DFT results

TiTaNbAl₅ (space group P4/mmm) | DFT (r2SCAN) | V/N 16.1 A^3/atom
Ga3Al3P2Sb4 (space group P3m1), -1.5% uniaxial strain along [11-20] | hybrid DFT (HSE06) | V/N 25.8 A^3/atom
TiSeTe (space group P3̄m1) | optB88-vdW | V/N 24.6 A^3/atom
Zr₃SSe₅ (space group P3m1), biaxially strained by +2% in the (0001) plane | PET-OMat-S+D3(BJ) (machine-learned potential) | V/N 24.6 A^3/atom
Pt2S2SeTe (space group P1) | optB88-vdW | V/N 21.4 A^3/atom
Cu₂HfP₂ (space group P3̄m1) | r2SCAN+rVV10 | V/N 15.1 A^3/atom
Ti₂P (space group P6̄2m) | DFT-LDA | V/N 14.0 A^3/atom
Hf₂N₂Se (space group P6₃/mmc) | hybrid DFT (HSE06) | V/N 14.9 A^3/atom
Ba₃PtO₄ (space group I4/mmm), biaxially strained by +0.5% in the (001) plane | PET-OMat-S+D3(BJ) (machine-learned potential) | V/N 18.6 A^3/atom
MgYAu₂Cd₂ (space group P3̄m1), biaxially strained by +0.5% in the (0001) plane | DFT (r2SCAN) | V/N 21.3 A^3/atom
BaCN₂ (space group R3̄m), biaxially strained by +1% in the (0001) plane | hybrid DFT (HSE06) | V/N 20.7 A^3/atom
Al5Sb2As3 (space group Cm) | DFT (r2SCAN) | V/N 25.3 A^3/atom
RbScF₂Br₂ (space group P4/mmm) | DFT-LDA | V/N 23.5 A^3/atom
Hf₂ZrN (space group Cmmm) | r2SCAN+rVV10 | V/N 17.5 A^3/atom
HgGaAlTeS₂Se (space group P1) | PBEsol+D3(BJ) | V/N 24.0 A^3/atom
Mg2ZnCdSe4 (space group Cm) | DFT (PBEsol) | V/N 25.6 A^3/atom